Calculated properties

Crystal, Space group, Theory, Mean atomic volume [A^3/atom]
InB3Sb4, Cm, HISS, 21.2